Computed values

1. NbMoCr3C2 (Cm), +1% [001] uniaxial strain: PBEsol strain energy 0.591 meV per atom, uniaxial stress (tension positive) 1.882 GPa
2. ordered Ta0.5Nb0.5W3 (P4/mmm), +3% biaxial strain parallel to (001), zero out-of-plane strain: PBEsol strain energy 54.09 meV per atom, ⟨σ∥⟩ (tension positive) 18.02 GPa
3. ordered Ba1.5Sr1.25Ca0.25Mg (C2/m), biaxially strained by +2% in the (010) plane: r²SCAN (remark: doubtful) strain energy 2.679 meV per atom
4. HgInAs (C2/m), +1.2% uniaxial strain along [001]: PBEsol (remark: doubtful) strain energy 0.723 meV per atom